Simulation summary

Crystal  Space group  Case  Method  Remark  Result  observed
Co5SiB2  I4/mcm  (112) face  DFT-r2SCAN  -  surface energy 2.36 J/m²  -
AlNbTi2  Cmcm  (041) face  DFT-r2SCAN  -  surface energy 2.21 J/m²  -
rock-salt manganous oxide  -  start: r²SCAN  G0W0@r2SCAN  -  band gap by G0W0 from r2SCAN 2.84 eV; least direct gap within one spin by G0W0 from r2SCAN 3.35 eV; splitting of the conduction edge between the spins by G0W0 from r2SCAN 0.00 eV; splitting of the valence edge between the spins by G0W0 from r2SCAN 0.00 eV  band gap 3.7 eV
KZnAsO4  I-4  -  DFT-r2SCAN  -  volume 17.1 Å³ per atom  -
Ga4CdSb4Se  Pmn2_1  (010) face  r2SCAN+rVV10  -  ionization potential 4.48 eV  -
Cs2NaCO3F  C2  -  the RPA on formation and cohesion (on r2SCAN's orbitals)  -  formation energy by the RPA -2.11 eV per atom  -
Cu2HgGeSe3S  Cm  -  r2SCAN+rVV10  -  bulk modulus 70 GPa  -
Ir2SrO6  P-31m  -  DFT-r2SCAN  the magnetic order is undecided  net moment 0.00 μB per atom  -